{"formula": "SbP2", "sg": "C2/m", "xc": "r2SCAN+rVV10", "closest P–P contact distance [Å]": 2.21, "distance between the nearest antimony and phosphorus atoms [Å]": 2.62}
{"formula": "Ac2FeIrO8", "sg": "P-1", "xc": "r2SCAN+U", "effective mass of holes at 7° to the ac-plane normal [m_e]": 2.1, "effective mass of holes at 14° to the a-axis [m_e]": 3.5, "hole effective mass at 14° from the c* axis [m_e]": 9.1}
{"formula": "NiAg2Rb3Br9", "sg": "P-3m1, no. 164", "xc": "DFT-HSE06", "calculated E_gap [eV]": 0.00}
{"formula": "MoK2Cl6", "sg": "C2/m, no. 12", "xc": "r2SCAN+U+rVV10", "maximum spin moment within an atomic sphere [μ_B]": 1.43}
{"formula": "Mg11Rh4In9", "sg": "Cmmm", "xc": "DFT-r2SCAN", "bare plasma frequency ωpl [eV]": 4.19, "square root of the mean-square Fermi velocity [×10⁵ m/s]": 6.01, "ρλ [×10⁻¹⁶ Ω m²]": 18.7, "lowest Drude plasma frequency [eV]": 3.40, "largest principal value of ωp [eV]": 4.84, "resistivity × MFP along the best axis [×10⁻¹⁶ Ω m²]": 15.2}
{"formula": "ZnPt7Sr2P3", "sg": "I-4m2, no. 119", "xc": "DFT-r2SCAN", "remark": "metallic, and in good metals electrons carry most of the heat", "K/μ": 2.90, "P-wave velocity VP [km s⁻¹]": 4.23, "shear wave velocity [km s⁻¹]": 2.06, "mean acoustic wave velocity [km s⁻¹]": 2.31, "θ_Debye [K]": 266, "κph,min [W m-1 K-1]": 0.69}
{"formula": "AuNa5As2", "sg": "R-3m, no. 166", "xc": "r2SCAN shifted to the HSE06 gap", "calculated absorption onset relative to the band gap [eV]": 0.65, "E_onset (direct absorption, α = 10/μm) [eV]": 1.99, "theoretical maximum power conversion efficiency of a 0.5 μm thick solar cell from direct absorption [%]": 15.3}
{"formula": "BiIrMg2", "sg": "P4/mmm, no. 123", "xc": "DFT-HSE06", "calculated E_gap [eV]": 0.00}